Computed values

DFT-r2SCAN run on gallium antimonide (space group F-43m), 30° partial dislocation of Shockley type, Burgers vector 1/6⟨112⟩, line along ⟨110⟩, glide plane (111), core structure: Ga core: glide set, with its core atoms paired along the line; Sb core: glide set, unreconstructed, dipole array with cores 21 Å apart (remark: not checked against measurements; the cell has little or no gap, so it may not be converged) finished: shortest Ga–Sb bond in the Ga dislocation core = 2.61 angstrom, max. Ga-Sb bond length, Ga core = 2.76 angstrom, d_Ga-Ga (Ga core) = 2.52 angstrom